First-principles data

r2SCAN run on Cu1 O3 Rb3 [P-62m] finished: formation energy = -1.11 eV per atom
r2SCAN+U run on NaVSi2O6 [C2/c] finished: formation energy = -2.88 eV per atom
r2SCAN run on Ga1 Li6 Si1 [Cm] finished: volume = 15.3 Å³ per atom
r2SCAN+rVV10 run on Cl3 Cr2 O3 [Cc] finished: formation energy = -1.65 eV per atom
r2SCAN run on Gd1 Na1 Pb2 Te4 [I4/mmm] finished: volume = 33.6 Å³ per atom
r2SCAN+U fit to orders run on F6 Ni2 Sr1 [I-42m], transition: Néel finished: Curie-Weiss temperature by the fit to orders = -247 K, magnon bandwidth by the fit to orders = 61 meV, magnon speed by the fit to orders = 23.6 km/s
HSE06 run on Ba4 F1 I4 N1 [I222] finished: theoretical least direct gap = 2.63 eV
HSE06 run on antimony(III) telluride [Pnma] finished: theoretical band gap = 0.00 eV; vs measured: Sb2Te3 (tetradymite, R-3m): band gap 0.3 eV (298 K)